Computed values

Q: What does DFT (PBEsol) give for LaRuVSi2 (I-4m2)?
A: The mean density of states in a window of roughly ±0.2 eV centred on EF is 0.806 states/eV per atom, the spin polarisation near the Fermi level is 62.72 %, the arithmetic mean of the Voigt and Reuss shear moduli is 40.97 GPa, the Hill-averaged Young's modulus is 111.4 GPa, the elastic stiffness c11 is 178.4 GPa and the elastic stiffness c12 is 116.4 GPa.